First-principles data

Calculations on substitutional beryllium in Si-I (lowest formation energy configuration for each q) with DD-r²SCAN yield a relaxation volume (charge -2, Fermi level at the valence band top) of -7.3 Å³, a relaxation volume (charge -2, Fermi level at the conduction band bottom) of -1.8 Å³, a slope of the formation energy with tensile biaxial strain in the (001) plane (charge -2, Fermi level at the valence band top) of 57 meV/% and a slope of the formation energy with tensile strain under uniaxial stress along [110] (charge -2, Fermi level at the valence band top) of 27 meV/%.

With a collision-limit estimate on ωB97M-V//PBE0-D3(BJ), we obtain for the gas-phase reaction [Sc(NCO)3]2 → 2 Sc(NCO)3 (remark: not checked against measurements) a log10 of an upper bound on the high-pressure rate constant in s⁻¹ (200 °C) of -5.0, a log10 of an upper bound on the high-pressure rate constant in s⁻¹ (300 °C) of -0.7 and a log10 of an upper bound on the high-pressure rate constant in s⁻¹ (400 °C) of 2.3.

Calculations on an O atom (bonded to 1 Ga and 3 Zn; 3.26 Å from the defect) at an O vacancy holding one H (charge -1; as H on metal; the missing O was bonded to 2 In and 1 Zn; nearest metals Zn at 1.4 Å, Ga at 1.5 Å, In at 2.4 Å, Zn at 2.9 Å and Zn at 3.5 Å) in amorphous phase of InGaZnO4 (3 K/ps quench) with r2SCAN (remark: such values missed their lab check; a learned potential made the glass; metals trap two of the electrons, and in HSE06 such forms are almost never as stable as charge +1; the sign means little, as η is near 1) yield a quadrupole coupling C_Q of ¹⁷O of -2.50 MHz and a field-gradient asymmetry η of 0.90.

With transition-state theory on optB88-vdW//r²SCAN+rVV10, we obtain for pentakis(dimethylamido)tantalum adsorbed on a full inhibitor layer of bis(dimethylamino)dimethylsilane (bound by SiMe2(NMe2)2 → SiC4H12N* + C2H6N*; 1.3 per nm²), less one molecule per cell, on bare W(110) (1.48 nm² cell) (remark: not checked against measurements; its electronic state is in doubt; with estimated vibrations) a Arrhenius activation energy of molecular desorption (250 °C) of 1.22 eV, a log10 of the rate constant of molecular desorption in s⁻¹ (150 °C) of 5.0, a log10 of the rate constant of molecular desorption in s⁻¹ (250 °C) of 7.8 and a log10 of the rate constant of molecular desorption in s⁻¹ (350 °C) of 9.7.

With r²SCAN+rVV10, we obtain for a free-standing fluorite-type CeO2 (Fm-3m) nanosheet with (110) faces and 8 cation layers (biaxially strained by -2%, no adsorbates) (remark: the same calculation in HSE06 missed its lab check; the k-mesh can miss a band edge) an ionisation energy (from the bulk band edge, mean of both faces) of 5.40 eV.

Calculations on a Si atom (bonded to 4 Si at 2.33 to 2.37 Å; 1.8 Å into the Si from the Si/SiO2 interface at the channel's upper face) in a stack of HfO2/SiO2/Si(001) stack with Al doping in the dielectric with HSE06 (remark: one small model of the interface) yield an intrinsic-atomic-orbital (IAO) charge of Si (ground state) of -0.15 e.

Calculations on gaseous InBr3(NHMe2) (name: tribromo(dimethylamine)indium) with ωB97X-D3(BJ) yield a Hirshfeld charge on the In atom of 0.45 e, a Hirshfeld charge on each Br atom of -0.25 e and a Hirshfeld charge on the dimethylamine ligand of 0.30 e.

Calculations on the gas-phase protolysis InF3 + N2H4 → In(NH2NH)F2 + HF with collision-limit rate theory on ωB97M-V//ωB97X-D3(BJ) (remark: this method missed its lab check on rates; no saddle was found, and the real rate may be far lower; the pair may be trapped as a complex) yield a log10 of an upper bound on the reaction probability per collision (100 °C, high-pressure limit) of -4.1, a log10 of an upper bound on the reaction probability per collision (200 °C, high-pressure limit) of -3.2, a log10 of an upper bound on the reaction probability per collision (300 °C, high-pressure limit) of -2.7 and a log10 of an upper bound on the reaction probability per collision (400 °C, high-pressure limit) of -2.2.

Calculations on Co_i in a-SiOCN:H (11% H) (q = 0, ensemble mean over amorphous models, lowest-energy site in each) with r2SCAN (remark: this method missed its lab check; the glass is a bond-switching model) yield a distance from Co to its nearest atom of 1.92 Å.

Calculations on the aqueous cleavage of the Si-H bond of Si(GeH3)F2-H (a cluster model of SiGe) by water (3 further explicit waters, in pure water, an alternative to the lowest path found, associative path) with ωB97M-V/SMD//B3LYP-D4 (remark: this method missed its lab check; rough, as a constrained structure stands in for a saddle) yield a Gibbs energy barrier at 25 °C (largest rise from the reactants or any minimum reached first) of 72.2 kJ/mol.

With r2SCAN, we obtain for wurtzite-structure GaN containing 4.17 at.% strontium and 4.17 at.% hafnium relative to total cations (cell and ions relaxed to zero stress, one Ga44Sr2Hf2N48 SQS cell, single ferroelectric domain) (remark: not checked against measurements) a piezoelectric constant e33 of 0.90 C/m², a piezoelectric constant e31 of -0.41 C/m², a piezoelectric constant e15 of -0.29 C/m² and a piezoelectric constant e31,f of a clamped film of -0.68 C/m².

Calculations on the etch step *RuO2F + *F → RuO2F2(g) (the Ru is an adatom, and takes F from the terrace) on Ru(0001) + 4.0 F nm⁻² (terrace) (A = 1.01 nm² per surface cell) with RPBE//r²SCAN+rVV10 (remark: not checked against measurements; a higher saddle may lie on the way; a structure isn't fully relaxed; the path was followed in a higher electronic state) yield an activation barrier of 0.56 eV and a reverse barrier (from the adsorbed products) of 0.17 eV.

With HISS, we obtain for a Ga dangling bond (backed by three N) near the interface of SiO2 on the polar faces of GaN (0.7 Å into the GaN from interface 1, the Ga face, (0001), of GaN against SiO2, total charge 0, reaction: among the atoms of Ga• + HF, a step that breaks N-Ga, Ga-F and O-H and forms Ga-H, Ga-F and Ga-O) (remark: one path at one site in one model; not checked against measurements) an energy of the initial state relative to the neutral dangling bond alone and HF in the gas of -1.35 eV, an energy of the final state relative to the neutral dangling bond alone and HF in the gas of -0.07 eV and a reaction energy from separated reactants to separated products of 0.56 eV.

Calculations on gaseous GaF2I⁻ (doublet, anion of: difluoroiodogallium) with ωB97X-D3(BJ) yield a Hirshfeld charge on the Ga atom of 0.19 e, a Hirshfeld charge on each F atom of -0.40 e, a Hirshfeld charge on the I atom of -0.39 e, a Hirshfeld spin population on the Ga atom of 0.70, a Hirshfeld spin population on each F atom of 0.07 and a Hirshfeld spin population on the I atom of 0.17.

With RPBE, we obtain for the Σ33 [1-10] symmetrical tilt boundary on the (441) plane in b.c.c. molybdenum (remark: the same calculation in r2SCAN missed its lab check) a grain boundary energy of 1.787 J/m².

Calculations on the aqueous conversion of [Co(C2H3O2)(OH)(H2O)4] (octahedral, quartet, ligand bound by 1 carboxyl O) to [Co(C2H3O2)(OH)(H2O)2] (trigonal bipyramidal, quartet, ligand bound by 2 carboxyl O) (balanced by liquid water; ligand, in any protonation state: acetate) with PBE0-D3(BJ)/SMD//B3LYP-D4 with no outer waters (remark: not checked against measurements) yield a standard Gibbs energy change at 25 °C of -9.1 kJ/mol.

With harmonic transition-state theory on optB88-vdW//rev-vdW-DF2, we obtain for dissociation of adsorbed CHC into C2* and H* on Si-terminated Mo3Si(110) (remark: the same calculation in rev-vdW-DF2 missed its lab check on barriers) a log10 of the forward rate constant in s⁻¹ (200 °C) of 4.1, a log10 of the forward rate constant in s⁻¹ (300 °C) of 5.7, a log10 of the forward rate constant in s⁻¹ (400 °C) of 6.9 and a log10 of the backward rate constant in s⁻¹ (300 °C, per site at unit coverages) of 9.6.

With PBEsol + Boltzmann transport with a constant mean free path, we obtain for rhombohedral rhodium thallium sulfide Rh3Tl2S2 (No. 166) (r2SCAN lattice parameters and atomic positions) (remark: the same calculation in r2SCAN missed its lab check) an apparent carrier density from the size of the mean Hall coefficient at 295 K of 1.14 ×10²² cm⁻³ and a Hall mobility at 295 K per nm of mean free path of 2.87 cm²/(V s).

Calculations on Ag on Ru's site in B2 RuAl (Pm-3m) with r2SCAN (remark: not checked against measurements) yield a relaxation volume of 3.6 Å³, a slope of the formation energy with tensile biaxial strain in the (001) plane of -54 meV/% and a slope of the formation energy with tensile strain under uniaxial stress along [100] of -18 meV/%.

Calculations on gaseous CH4 with PBE0-D3(BJ) yield a dipole moment of 0.00 D, a HOMO energy of -10.98 eV, a calculated HOMO-LUMO gap of 10.92 eV, a zero-point energy of 117.4 kJ/mol, a standard entropy at 298 K of 186 J/(mol K) and a harmonic wavenumber of the strongest infrared band of 3167 cm-1.

With RPBE//r²SCAN+rVV10, we obtain for the etch step (*N)2(*NH)Si(OH) + HCl(g) → (*N)(*NH)SiCl(OH) + *NH (HCl breaking the Si-N back bond (to *N)) on β-Si3N4(0001) with 6.0 OH and 6.0 NH per nm² (1.50 nm² cell) (remark: not checked against measurements; the surface is metastable, as it has a lower form) an adsorption energy before reaction (negative if bound) of -0.02 eV and a reaction energy (from the separated reactants to the product) of 0.77 eV.

Calculations on a shorted capacitor of polar (Pca21) Hf0.5Zr0.5O2 (001) between Ti-ended TiN(111) electrodes (10 cation planes thick, ordered alloy, rock-salt TiN strained to fit the film, abrupt single-domain model, polarization counted from cubic fluorite) with RPBE on r²SCAN+rVV10 geometries (remark: the same calculation in r2SCAN+rVV10 missed its lab check; includes any change in the interface's bonding) yield a change in the electron barrier on polarization switching (pointing away from the electrode minus toward it) of 0.31 eV.

With HSE06 ΔSCF on r²SCAN geometries, we obtain for hafnium replacing silicon in 4H-SiC (No. 186) (4H polytype, charge 0, on the Si site with 4 C at 1.88 to 1.89 Å, atom: C with 4 Si at 1.91 to 1.92 Å, 3.0 Å from the defect) (remark: such values missed their lab check) a core-level C 1s binding-energy shift (relative to the same site in the perfect crystal) of 0.22 eV and a core-level C 1s binding-energy shift (relative to the mean over C's sites in the perfect crystal) of 0.24 eV.

With transition-state theory on r²SCAN+rVV10, we obtain for the reaction [C4H12NSi]* + Mo(PhEt)2 → [C4H12NSi]Mo(PhEt)* + PhEt (Mo(PhEt)2 = bis(ethylbenzene)molybdenum) at a full inhibitor layer of bis(dimethylamino)dimethylsilane (bound by SiMe2(NMe2)2 + H* → SiC4H12N* + C2H7N; 1.8 per nm²) on amorphous Al2O3 with 7.2 OH per nm² (1.11 nm² cell, gas at 10 Pa) (remark: not checked against measurements; crowded by its periodic images; from a constrained structure, not a true saddle; one patch of a glass that a learned potential made; the slab has a lower form; with estimated vibrations) a Arrhenius activation energy of the reaction from the adsorbed state (250 °C) of 2.08 eV, a log10 of the prefactor of the reaction from the adsorbed state in s⁻¹ (250 °C) of 12.2 and a log10 of the rate constant of the reaction from the adsorbed state in s⁻¹ (250 °C) of -7.8.

With ωB97M-V/SMD//B3LYP-D4 with no outer waters, we obtain for aqueous [VOF(OH)(H2O)3]⁺ (distorted octahedral, singlet) a HOMO energy of -12.195 eV, a LUMO energy (may be a diffuse state) of -1.416 eV, a continuum solvation energy of -392.2 kJ/mol and a dipole moment (about the center of mass) of 14.07 D.

With PBE0-D3(BJ)//ωB97X-D3(BJ), we obtain for the gas-phase dissociative electron attachment e⁻ + TiCl(OMe) → TiCl⁻ + OCH3 (remark: not checked against measurements) a thermochemical threshold energy at 0 K of 3.65 eV.

With harmonic transition-state theory on RPBE//rev-vdW-DF2, we obtain for the reaction cyclo[CCCHCHCH]* → CHCHCHCC* on Ni/Si-terminated NiSi(111) (remark: the surface itself rearranges) a log10 of the forward rate constant in s⁻¹ (200 °C) of -10.8, a log10 of the forward rate constant in s⁻¹ (300 °C) of -6.7, a log10 of the forward rate constant in s⁻¹ (400 °C) of -3.7 and a log10 of the backward rate constant in s⁻¹ (300 °C) of 1.9.

With binary-encounter-Bethe (BEB) theory on Hartree-Fock orbitals with an ωB97M-V threshold, we obtain for gaseous Mo(PF3)4 (name: tetrakis(trifluorophosphine)molybdenum) (remark: not checked against measurements; Hartree-Fock's electronic state may differ from DFT's) a peak total electron-impact ionization cross section of 24.5 Å² and an electron energy at the peak of the ionization cross section of 107 eV.

With HSE06-D3(BJ)//r²SCAN+rVV10, we obtain for the reaction Ge2H6(g) → Ge2H5* + H* (dissociative adsorption) at neighbouring atoms of two dimers in one row (bare Ge and bare Ge) on unpassivated, adsorbate-free Si(001) surface, 2×1 (lateral cell area of 2.36 nm²) (remark: not checked against measurements) an adsorption energy before reaction (negative if bound) of -0.80 eV, a reaction energy (from the separated reactants to the product) of -1.96 eV and a reaction energy (from the separated reactants to the product, at the best site found) of -2.12 eV.

Calculations on the gas-phase dissociation GeMeF2⁺ → GeF2 + CH3⁺ with ωB97M-V//ωB97X-D3(BJ) (remark: not checked against measurements) yield a dissociation energy at 0 K of 2.43 eV.

Calculations on ZrO2 (polar orthorhombic, No. 29) doped with Y and Nb on 3.12% and 3.12% of the cation sites respectively (fully relaxed, one Zr30YNbO64 SQS, uniform shift-across (SA) switching path through Pbcm, O passing through the cation planes) with PBEsol (remark: not checked against measurements) yield a switching barrier of 133.1 meV per formula unit, an energy of the reversed state relative to the start, with the dopants left in place of 0.2 meV per formula unit and a spontaneous polarization (half the charge switched along c) of 66.4 μC/cm².

With r2SCAN, we obtain for glide on (111) with slip vector 1/2[1-10] in cubic BAs (No. 216) (shuffle plane, n-type with a carrier density of 2×10²⁰ cm⁻³) (remark: not checked against measurements) a unstable stacking fault energy (also relaxed sideways) of 2851 mJ/m² and a fraction of the slip at the energy's maximum (also relaxed sideways) of 0.5.